Computed values

At the r²SCAN level, GdFeO3-type barium zirconium trisulfide shows a clamped-ion dielectric permittivity ε(∞) of 8.29.

According to r²SCAN, Al2Na2S3Se in Fmm2 has a clamped-ion dielectric permittivity ε(∞) of 4.42, a min. optical phonon freq. of 43 cm-1, a highest optical phonon frequency for q → 0 including the nonanalytic term of 491 cm-1 and a frequency ω for in-phase motion of sodium and its periodic copies of 119 cm-1.

According to HSE06, KBiTi2O6 in C2/m has a clamped-ion dielectric permittivity ε(∞) of 3.86, a lowest zone-centre optical mode frequency of -98 cm-1 and a highest optical phonon frequency for q → 0 including the nonanalytic term of 651 cm-1.

According to r²SCAN, CsGaO2 in C2/c has a clamped-ion dielectric permittivity ε(∞) of 2.76, a lowest zone-centre optical mode frequency of 14 cm-1 and a highest optical phonon frequency for q → 0 including the nonanalytic term of 661 cm-1.